## diamond cubic Si in Fd-3m, Al on Si's site next to interstitial Li, charge 0, atom: Li with 1 Al at 2.44 Å and 9 Si at 2.48 to 2.78 Å, part of the defect
r²SCAN ΔSCF results
remark: such values missed their lab check, which had only other elements; one k-point can split like atoms by about 0.3 eV
ΔE_B(Li 1s) relative to Li_i (q = +1): -0.52 eV
Li 1s BE shift due to initial-state effects, relative to the Li_i defect at q = +1: -0.51 eV
final-state contribution to the Li 1s core-level shift relative to interstitial Li in charge state +1: -0.01 eV

## InGaZnO4 in P2/m, #10, lithium replacing zinc next to aluminum replacing zinc, Ga and Zn ordered in rows, charge 0, atom: Li with 5 O at 1.94 to 2.47 Å, part of the defect
PBEsol ΔSCF on r²SCAN geometries results
remark: such values missed their lab check, which had only other elements
Li 1s XPS chemical shift vs. Li on the Zn site (q = -1): 0.38 eV

## α-quartz SiO2 in P3221, Sn on Si's site next to interstitial Li, charge +1, atom: Li with 4 O at 1.96 to 1.97 Å and 1 Si at 2.57 Å, part of the defect
r²SCAN ΔSCF results
remark: such values missed their lab check, which had only other elements
ΔE_B(Li 1s) relative to Li_i (q = +1): -0.38 eV
Li 1s BE shift due to initial-state effects, relative to the Li_i defect at q = +1: -0.33 eV
final-state contribution to the Li 1s core-level shift relative to interstitial Li in charge state +1: -0.05 eV

## wurtzite ZnO, oxygen vacancy next to lithium replacing zinc, charge +1, atom: Li with 3 O at 1.87 to 1.88 Å, part of the defect
PBEsol ΔSCF on r²SCAN geometries results
remark: such values missed their lab check, which had only other elements
Li 1s XPS chemical shift vs. Li on the Zn site (q = -1): 1.23 eV

## wurtzite GaN, lithium interstitial defect, charge +1, atom: Li with 3 N at 1.95 Å and 6 Ga at 2.32 to 2.40 Å, part of the defect
r²SCAN ΔSCF results
remark: such values missed their lab check, which had only other elements
Li 1s XPS chemical shift vs. Li on the Ga site (q = -2): 3.95 eV
Li 1s initial-state CLS vs. Li_Ga (q = -2): 4.41 eV
final-state screening term in ΔE_B(Li 1s) relative to Li_Ga(q = -2): -0.46 eV

## cubic GaAs, lithium interstitial defect, charge +1, atom: Li with 4 As at 2.50 Å and 6 Ga at 2.89 Å, part of the defect
HSE06 ΔSCF on r²SCAN geometries results
remark: such values missed their lab check, which had only other elements; one k-point can split like atoms by about 0.3 eV
Li 1s XPS chemical shift vs. Li on the Ga site (q = -2): 3.12 eV